{"formula": "InGaZnO4 quenched into the amorphous state at 270 K ps⁻¹", "case": "O atom (bonded to 1 In, 1 Ga and 1 Zn; 2.58 Å from the defect) at an O vacancy holding one H (charge +1; as H on metal; the missing O was bonded to 2 In and 2 Zn; nearest metals Zn at 1.8 Å, Zn at 1.8 Å, In at 2.6 Å, In at 2.7 Å and Ga at 2.8 Å)", "xc": "r2SCAN", "remark": "not checked against measurements; a learned potential made the glass; without the cell's charged background, about 0.2 eV higher per unit of positive charge; with the core hole its sign may differ", "O 1s binding energy shift in the initial-state approximation, relative to the O mean in the pristine film [eV]": 0.00, "initial-state O 1s core-level binding energy shift relative to the same atom in the defect-free structure [eV]": 0.17}